DFT results

We ran HSE06 on Al2BP2As (space group I-4m2) (-2.4% biaxial strain in the (001) plane) and found that its computed direct band gap is 1.621 eV.

We ran SevenNet-l3i5 (machine-learned potential) on Mg2Cd4TeSSe4 (space group No. 12) ((001) biaxial strain, ε = -0.75%) and found that its mean atomic volume is 23.1 Å3/atom.

We ran optB88-vdW on cobalt monoboride (CoB) (space group No. 187) (constrained to the RuB lattice) and found that its net spin moment is 0.16 Bohr magnetons per atom.

We ran r2SCAN on Hf2CdN (space group No. 63) and found that its formation energy is -1.01 eV per atom.

We ran r2SCAN on K2Po (space group I4/mmm) and found that its average ε∞ is 3.579, its n∞ (orientational average) is 1.892 and its optical birefringence (extraordinary minus ordinary) is 0.000.

When SrCa2Au (space group No. 99) is calculated with PET-OMat-S (machine-learned potential), the mean atomic volume is 35.2 Å3/atom.

When AlSb (space group P42/mnm) (-1.5% uniaxial strain along [110]) is calculated with LC-ωPBE, the computed direct band gap is 5.264 eV, the strain energy is 1.773 meV/atom and the σ_uniaxial (tensile > 0) is -0.870 GPa. When unstrained AlSb (F-43m) is measured, the smallest direct gap is 2.3 eV (300 K).

When Mg4Cu3In (space group No. 123) is calculated with SCAN+rVV10, the DOS within ~0.2 eV of EF is 0.257 states/eV per atom.

We ran PBEsol on Ba3SrMg2S6 (space group No. 8) and found that its formation energy is -1.85 eV per atom.

When Ge2Si2C (space group No. 160) is calculated with LDA, the formation energy is 0.38 eV per atom.

When Cd3Zn2SeTe4 (space group No. 119) is calculated with LDA, the C13 is 50.57 GPa, the C33 is 70.25 GPa, the C44 is 20.95 GPa, the VRH Poisson's ratio is 0.369, the longitudinal acoustic velocity (polycrystalline average) is 3.622 km s⁻¹ and the aggregate shear-wave velocity VS is 1.651 km s⁻¹.

We ran PET-OMAD-S (machine-learned potential) on Ag2CuSiTe4 (space group I-42m) (remark: without LO-TO splitting) and found that its highest phonon wavenumber at q = 0 (without LO–TO splitting) is 324 cm^-1.

When Cu4Zn2Si2Se7S (space group No. 6) is calculated with TM (remark: doubtful: it includes the strain energy of another functional's geometry), the formation energy is -0.34 eV per atom.

When W3MoS2Se6 (space group No. 156) (ε_biax = +1.5% in the (0001) plane, all other strains zero) is calculated with HISS, the computed band gap is 0.63 eV.

When lithium hexafluoroniobate (LiNbF6) (space group No. 12) is calculated with r2SCAN (remark: without LO-TO splitting), the highest phonon wavenumber at q = 0 (without LO–TO splitting) is 691 cm^-1.

We ran HSE06 on TiMnRhGe (space group No. 216) (ε_biax = +1.6% in the (001) plane, all other strains zero) and found that its computed band gap is 0.91 eV.

We ran PBEsol+SOC on MnFe2Pt3 (space group No. 123) (remark: not the ground state) and found that its DOS within ~0.2 eV of EF is 0.956 states/eV per atom, its highest spin magnetic moment among all atomic sites is 3.662 μB and its largest magnitude of the atomic orbital moment μL is 0.093 μB.

When Rb2Mg2H4ClF (space group No. 139) is calculated with r2SCAN, the mean atomic volume is 16.1 Å3/atom.

When PdAg3N (space group No. 221) is calculated with HSE06, the mean atomic volume is 15.4 Å3/atom.

We ran PBEsol on CsBeBrCl2 (space group Cc) (remark: doubtful) and found that its orientationally averaged effective hole mass (harmonic average) is 2.189 m_0.

When Ba2CdBi2 (space group Cmc21) is calculated with r2SCAN (remark: without LO-TO splitting), the highest phonon wavenumber at q = 0 (without LO–TO splitting) is 114 cm^-1.

We ran MACE-MPA-0 (machine-learned potential) on SrBiPO6 (space group No. 149) and found that its modulus of rigidity (Hill average) is 44.02 GPa, its polycrystalline Young's modulus (Hill) is 114.2 GPa, its C11 is 216.9 GPa, its C12 is 111.2 GPa, its C13 is 41.78 GPa and its C33 is 106.4 GPa.

When CaPbWO6 (space group No. 149) is calculated with PET-MAD-S 1.6 (machine-learned potential) (remark: without LO-TO splitting), the highest phonon wavenumber at q = 0 (without LO–TO splitting) is 772 cm^-1.

When Y2SiMoO8 (space group No. 82) ((001) biaxial strain, ε = +1.2%) is calculated with PBEsol, the computed direct band gap is 2.506 eV.